DFT results

[r2SCAN + SOC + a Boltzmann size-effect model] C14 YOs2 [P63/mmc], monocrystalline, zero surface specularity, mean over crystallographic orientations (remark: not checked against measurements; its bulk resistivity comes from a calculation that missed its lab check; the phonons aren't converged; the lattice has imaginary phonons at 295 K in one or more functionals; the mean free path is too short for Boltzmann transport to be reliable): thin-film resistivity at 295 K and 5 nm thickness = 147 μΩ-cm, thin-film resistivity at 295 K and 10 nm thickness = 140 μΩ-cm, thin-film resistivity at 295 K and 20 nm thickness = 137 μΩ-cm, thin-film resistivity at 295 K and 50 nm thickness = 135 μΩ-cm